{"formula": "ordered Na2S0.5Se0.5", "sg": "P4/mmm", "case": "-1% (001) biaxial strain", "xc": "PET-MAD-S 1.6 (machine-learned potential)", "energy relative to the unstrained cell [meV/atom]": 0.861, "mean in-plane stress, positive in tension [GPa]": -0.573}